Computed values

| Formula | Theory | Remark | Griffith work of fracture of the perfect crystal on the boundary planes [J/m^2] |
|---|---|---|---|
| Σ73 (981)[-111] symmetric tilt grain boundary in fcc Al | r2SCAN | not checked against measurements | 2.22 |
| fcc Au Σ11[1-10](441)/(-2-25) ATGB | r2SCAN | not checked against measurements | 2.08 |